Computed values

Ir2RhAl3 (P4/mmm), neutral Rh vacancy, 24-atom cell, from the pure elements; PBEsol; energy of formation: 2.18 eV
UCu2P2O10 (C2/m), neutral P on the Cu site, 30-atom simulation cell; PBEsol; average nearest-neighbor outward relaxation at the defect site: 0.180 Å; largest displacement of a host atom: 0.677 Å